According to r2SCAN+rVV10, the reaction Ga* + 3 F* + CH3OH(g) → Ga vacancy + GaF2(OCH3)(g) + HF(g) at a top Ga atom (originally bonded to 6 F) on sixfold-coordinated site on GaF₃(011̄2) (2.01 nm² cell) (remark: this method missed its lab check on which materials etch) has an overall reaction energy per atom removed of 4.87 eV. At the RPBE//r2SCAN+rVV10 level, the reaction Zr* + 4 F* + 3 SiH4(g) → Zr vacancy + ZrH3F(g) + 3 SiH3F(g) at a top Zr atom (originally bonded to 6 F) on (1̄11) crystal plane of beta-phase ZrF₄, as a surface (1.80 nm² cell) (remark: r2SCAN+rVV10 missed its lab check on which materials etch) shows an overall reaction energy per atom removed of 4.29 eV. At the ωB97M-V//r2SCAN+rVV10 level, the reaction Hf* + 4 F* + CO(g) → Hf vacancy + HfF4(CO)(g) at a top Hf atom (originally bonded to 6 F; already out on the surface, 6.3 Å from its lattice site) on fluorinated m-HfO₂(1̄11) with 18.3 F/nm² (in a rebuilt form of the surface, 1.31 nm² cell) (remark: not checked against measurements; the surface has many rebuilt forms, and lower ones may exist; the surface is metastable, as it has a lower form) shows an overall reaction energy per atom removed of 2.28 eV. According to HSE06-D3(BJ)//r2SCAN+rVV10, the reaction Al* + 3 F* + CO(g) → Al vacancy + AlF3(CO)(g) at a top Al atom (originally bonded to 6 F) on α-AlF3(01-12) at its sixfold site (1.92 nm² cell) (remark: not checked against measurements) has an overall reaction energy per atom removed of 4.61 eV. According to rev-vdW-DF2//r2SCAN+rVV10, the etch reaction CuCl(s) + PMe3(g) → CuCl(PMe3)(g) of CuCl in its bulk form [F-43m] (remark: only r2SCAN+rVV10 has a lab check's verdict) has an overall reaction energy per atom removed of -0.18 eV. At the RPBE//r2SCAN+rVV10 level, the etch reaction ScF3(s) + PEt3(g) → ScF3(PEt3)(g) of ScF₃ in its bulk form [Pm-3m] (remark: only r2SCAN+rVV10 has a lab check's verdict) shows an overall reaction energy per atom removed of 1.36 eV. According to r2SCAN+rVV10, the etch reaction CdF2(s) + HCOOH(g) → CdF(HCOO)(g) + HF(g) of CdF₂ in its bulk form [Fm-3m] has an overall reaction energy per atom removed of 2.95 eV. At the r2SCAN+rVV10 level, the etch reaction CuCl2(s) + 2 H(Me2amd)(g) → Cu(Me2amd)2(g) + 2 HCl(g) (Me2amd = N,N'-dimethylacetamidinate) of CuCl₂ in its bulk form [C2/m] shows an overall reaction energy per atom removed of 2.61 eV.